DFT results

At the HISS level, a near-interface H interstitial at Al2SiO5 on GaN(0001) (Ga-face (0001) GaN against a-Al2SiO5, interface 1, 1.8 Å into the amorphous side, neighbours 1 O (charge +1) or 1 Si (charge -1)) (remark: one site in one model; a metastable level in HSE06; includes a wider rearrangement of the stack; the H stays a proton, with its electrons on the stack's own atoms; not converged with the cell's size; the same calculation in HSE06 missed its lab check) shows a Fermi level position above the GaN VBM where the stable charge state changes between 0 and -1 of 1.43 eV. At the r2SCAN level, an N vacancy with added H and F near the interface of Si3N4 on the polar faces of GaN (a-Si3N4/GaN(0001) Ga-face, interface 1, 1.2 Å into the a-Si3N4) (remark: one site in one model; one charge is only metastable; the glass itself may hold the carrier; the same calculation in HSE06 missed its lab check) shows a Fermi level position above the GaN VBM where the stable charge state changes between +1 and -1 of 3.07 eV. At the TASK level, the H-decorated V_N near the interface between SiO2 and the polar GaN surfaces (3.9 Å inside GaN from interface 1, SiO2/GaN on the (0001) Ga face) (remark: one site in one model; a metastable level in HSE06; the same calculation in HSE06 missed its lab check) shows a Fermi level position above the GaN VBM where the stable charge state changes between +1 and 0 of 1.44 eV. At the HSE06 level, a V_O carrying 2 extra H atoms near the Al2O3/GaN(0001) heterointerface (a-Al2O3/GaN(0001) Ga-face, interface 1, 0.8 Å into the a-Al2O3) (remark: one site in one model; one charge is only metastable; this method missed its lab check) shows a Fermi level position above the GaN VBM where the stable charge state changes between +2 and +1 of 3.94 eV.